With DFT-PBE, we obtain for hexagonal VSi₂ (+3% biaxial strain in the (0001) plane, other dimensions held) a near-Fermi-level density of states (DOS, window half-width ≈ 0.2 eV) of 0.567 states/eV per atom.

With TPSS, we obtain for O6 S1 Te1 (R-3) (at 3 GPa) a calculated lowest direct bandgap of 1.596 eV.